D022 VPt$_{3}$ was studied in LDA, where its electronic DOS in a window of about ±0.2 eV centered on the Fermi energy equals 1.030 states/eV per atom, its ⟨v$_{F}$⟩ equals 2.842 10⁵ m/s and its maximum atom-resolved spin moment equals 0.001 Bohr magnetons. Experiment gives VPt3 (phase not stated) an ordered moment of 1 μB (for V, 1.7 K, atomically ordered).
ordered Ta$_{0.5}$Nb$_{0.5}$ (Cmmm) (+1.5% shear deformation between [010] and [001]) was studied in PBEsol, where its electronic DOS in a window of about ±0.2 eV centered on the Fermi energy equals 1.382 states/eV per atom, its ⟨v$_{F}$⟩ equals 5.428 10⁵ m/s, its strain energy E$_{s}$ equals 0.647 meV per atom and its shear stress equals 0.874 GPa.
GeAl$_{2}$Te$_{4}$ (R-3m) was studied in LDA, where its electronic DOS in a window of about ±0.2 eV centered on the Fermi energy equals 0.453 states/eV per atom.
Within PBEsol, Sc$_{6}$HgAlC$_{2}$ (P4/mmm) (under biaxial strain of -2.25% in the (001) plane) is found to have an electronic DOS in a window of about ±0.2 eV centered on the Fermi energy of 0.633 states/eV per atom, a strain energy E$_{s}$ of 15.47 meV per atom and a mean in-plane stress σ$_{∥}$ (positive = tensile) of -6.348 GPa.
Within AM05, SnAs$_{2}$S$_{2}$Te$_{2}$ (I-4m2) is found to have an electronic DOS in a window of about ±0.2 eV centered on the Fermi energy of 0.591 states/eV per atom.
MoNiCu (P3m1) (cell parameters taken from CoNiCu) was studied in PBEsol, where its electronic DOS in a window of about ±0.2 eV centered on the Fermi energy equals 0.925 states/eV per atom and its ⟨v$_{F}$⟩ equals 4.502 10⁵ m/s.
TiNb$_{2}$CN$_{2}$ (P3m1) was studied in r2SCAN+rVV10, where its electronic DOS in a window of about ±0.2 eV centered on the Fermi energy equals 0.444 states/eV per atom.
Co3Ni3Cd2N2 (Pmmm) (+1.5% uniaxial strain along [100]) was studied in PBE, where its electronic DOS in a window of about ±0.2 eV centered on the Fermi energy equals 0.835 states/eV per atom, its degree of spin polarisation around E$_{F}$ equals -50.09 % and its maximum atom-resolved spin moment equals 1.080 Bohr magnetons.
Ba$_{2}$TiTaO$_{6}$ (P4/mmm) (under biaxial strain of -1.5% in the (001) plane) was studied in PBE, where its electronic DOS in a window of about ±0.2 eV centered on the Fermi energy equals 0.230 states/eV per atom, its strain energy E$_{s}$ equals 7.364 meV per atom and its mean in-plane stress σ$_{∥}$ (positive = tensile) equals -5.717 GPa.
Within LDA, PdNiZn$_{2}$ (P4/mmm) is found to have an electronic DOS in a window of about ±0.2 eV centered on the Fermi energy of 0.425 states/eV per atom and a ⟨v$_{F}$⟩ of 5.736 10⁵ m/s.
Within r²SCAN, Ca$_{3}$BaO (Pm-3m) is found to have an electronic DOS in a window of about ±0.2 eV centered on the Fermi energy of 0.515 states/eV per atom.
fluorite-type CoSi$_{2}$ (Fm-3m) ((110) plane strained biaxially by +1.6%, remaining dimensions unchanged) was studied in PBE, where its electronic DOS in a window of about ±0.2 eV centered on the Fermi energy equals 0.347 states/eV per atom and its ⟨v$_{F}$⟩ equals 7.358 10⁵ m/s.
W3Re (Pm-3n) was studied in PBE, where its electronic DOS in a window of about ±0.2 eV centered on the Fermi energy equals 0.863 states/eV per atom.
Within BLYP, Ti$_{2}$NbN$_{3}$ (P-3m1) (+1.5% strain along the [0001] axis, no transverse cell relaxation) is found to have an electronic DOS in a window of about ±0.2 eV centered on the Fermi energy of 0.503 states/eV per atom, a strain energy E$_{s}$ of 2.963 meV per atom and a uniaxial stress (tension positive) of 6.248 GPa.
Within PBE, Ag4GeSiSb4 (Amm2) is found to have an electronic DOS in a window of about ±0.2 eV centered on the Fermi energy of 0.355 states/eV per atom.
TaNb$_{2}$CN$_{2}$ (Immm) (+1.5% strain applied along the [010] axis) was studied in PBEsol, where its electronic DOS in a window of about ±0.2 eV centered on the Fermi energy equals 0.436 states/eV per atom, its strain energy E$_{s}$ equals 5.051 meV per atom and its uniaxial stress (tension positive) equals 9.835 GPa.
1T-PtSe$_{2}$ (under biaxial strain of +2.4% in the (0001) plane) was studied in PBE+D3(BJ), where its electronic DOS in a window of about ±0.2 eV centered on the Fermi energy equals 0.242 states/eV per atom, its strain energy E$_{s}$ equals 13.39 meV per atom and its mean in-plane stress σ$_{∥}$ (positive = tensile) equals 4.480 GPa.
Within r²SCAN, CoCuGe$_{2}$ (Pmn2$_{1}$) (under biaxial strain of +0.5% in the (100) plane) is found to have an electronic DOS in a window of about ±0.2 eV centered on the Fermi energy of 0.369 states/eV per atom.
Within LDA, FeB-type HfSi (Pnma) is found to have an electronic DOS in a window of about ±0.2 eV centered on the Fermi energy of 0.234 states/eV per atom.
HfPd (Cmcm) was studied in PBE, where its electronic DOS in a window of about ±0.2 eV centered on the Fermi energy equals 0.667 states/eV per atom and its ⟨v$_{F}$⟩ equals 3.015 10⁵ m/s.
Nb$_{2}$CrSe$_{4}$ (C2/m) was studied in BLYP (remark: doubtful), where its electronic DOS in a window of about ±0.2 eV centered on the Fermi energy equals 1.069 states/eV per atom.
PtAuSnGe$_{7}$ (P1) was studied in RPBE+SOC (remark: doubtful), where its electronic DOS in a window of about ±0.2 eV centered on the Fermi energy equals 0.333 states/eV per atom.
HfTaN$_{2}$ (P4/mmm) (cell parameters taken from HfWN$_{2}$) was studied in r²SCAN, where its electronic DOS in a window of about ±0.2 eV centered on the Fermi energy equals 0.372 states/eV per atom and its ⟨v$_{F}$⟩ equals 9.639 10⁵ m/s.
Within optB88-vdW, Hf$_{2}$Ta$_{2}$NbC$_{5}$ (R-3m) is found to have an electronic DOS in a window of about ±0.2 eV centered on the Fermi energy of 0.266 states/eV per atom.
Within PBEsol, HfZr2NbN4 (R3m) (+1.5% uniaxial strain along [0001], other dimensions held) is found to have an electronic DOS in a window of about ±0.2 eV centered on the Fermi energy of 0.372 states/eV per atom, a strain energy E$_{s}$ of 3.371 meV per atom and a uniaxial stress (tension positive) of 6.511 GPa.
PbGeBiAs (R3m) (under biaxial strain of -1.5% in the (10-10) plane) was studied in rev-vdW-DF2, where its electronic DOS in a window of about ±0.2 eV centered on the Fermi energy equals 0.357 states/eV per atom, its ⟨v$_{F}$⟩ equals 9.619 10⁵ m/s, its strain energy E$_{s}$ equals 3.988 meV per atom and its mean in-plane stress σ$_{∥}$ (positive = tensile) equals -1.537 GPa.
VTiTaC$_{3}$ (I4mm) (under biaxial strain of +0.8% in the (001) plane) was studied in r²SCAN, where its electronic DOS in a window of about ±0.2 eV centered on the Fermi energy equals 0.427 states/eV per atom.
AgCu$_{4}$NiSn$_{2}$ (Amm2) (under biaxial strain of +1% in the (100) plane) was studied in PBE, where its electronic DOS in a window of about ±0.2 eV centered on the Fermi energy equals 0.390 states/eV per atom.
Within LDA, CSi$_{3}$ (P3m1) is found to have an electronic DOS in a window of about ±0.2 eV centered on the Fermi energy of 0.227 states/eV per atom and a ⟨v$_{F}$⟩ of 5.495 10⁵ m/s.
SrPbTi$_{2}$S$_{6}$ (P4/mmm) (pressurized to 1 GPa) was studied in AM05, where its electronic DOS in a window of about ±0.2 eV centered on the Fermi energy equals 0.302 states/eV per atom.
Sc$_{3}$GaC (Pm-3m) was studied in r²SCAN (remark: doubtful), where its electronic DOS in a window of about ±0.2 eV centered on the Fermi energy equals 0.106 states/eV per atom.
NiAl$_{7}$ (P-6m2) (under biaxial strain of +1.5% in the (0001) plane) was studied in BLYP, where its electronic DOS in a window of about ±0.2 eV centered on the Fermi energy equals 0.410 states/eV per atom, its strain energy E$_{s}$ equals 2.010 meV per atom and its mean in-plane stress σ$_{∥}$ (positive = tensile) equals 1.325 GPa.